Simulation summary

2H-silver aluminum oxide, +4.5% shear, axes [0001] and [11-20] by SOGGA11 => electron effective mass m* 0.51 m₀
ZrTaGaC [P-3m1, trigonal] by LDA => density of electronic states g(E) within roughly 0.2 eV on either side of the Fermi level 0.291 states/eV per atom
Sr4Au3Sb [I4/mmm, tetragonal] by PET-MAD-S 1.6 (machine-learned potential) (remark: without LO-TO splitting) => highest Γ-point phonon frequency 149 cm⁻¹
Sr2TeI2 [R-3m] by HSE06+BSE => E_b^exc of the direct-exciton ground state 0.705 eV, energy of the first bright exciton 3.463 eV, n(589 nm) with excitonic effects 2.332
Zr6OsNi [I4/mmm] by GGA-PBEsol => formation enthalpy -0.24 eV per atom
C6H9N3S2 [P2_1, monoclinic], (001) plane strained biaxially by +1.5% by HSE06+D3(BJ) (remark: doubtful: the cell isn't fully relaxed) => mean atomic volume 12.1 Å³ per atom
Pt4Ag3Sn [I4/mmm, tetragonal] by r²SCAN (remark: doubtful: the k-mesh, or the interpolation on it, may be too coarse) => density of electronic states g(E) within roughly 0.2 eV on either side of the Fermi level 0.328 states/eV per atom
C4H4Cl2 [P-1, triclinic] by rVV10 => electron effective mass m* 1.19 m₀
B5PBi2Sb2 [I-4m2, tetragonal] by GGA-PBEsol => density of electronic states g(E) within roughly 0.2 eV on either side of the Fermi level 0.043 states/eV per atom
Mg2ZrPbO6 [R3, rhombohedral], biaxially strained by +3% in the (0001) plane, cell otherwise fixed by r²SCAN => strain energy 23.36 meV/atom, average of the two in-plane principal stresses (tension taken as positive) 10.36 GPa
krypton [Fm-3m, cubic] by DD-RSH-CAM => calculated smallest direct gap 12.56 eV [measured: Kr (solid, Fm-3m): band gap = 11.6 eV (single crystal)]
FeIr2Zn [P4/mmm, tetragonal], biaxially strained by +3% in the (001) plane, cell otherwise fixed by r2SCAN+SOC => density of electronic states g(E) within roughly 0.4 eV on either side of the Fermi level 0.727 states/eV per atom, maximum local spin moment 3.101 μB, maximum absolute m_orb over all atomic sites 0.093 μB